First-principles data

| Compound | Space group | Functional | Enthalpy of formation [eV per atom] |
|---|---|---|---|
| MgCdHg₂Se₄ | Cm, monoclinic | MACE-MPA-0 (machine-learned potential) | -0.57 |
| NbNi3Si4 | R3 | DFT (r2SCAN) | -0.30 |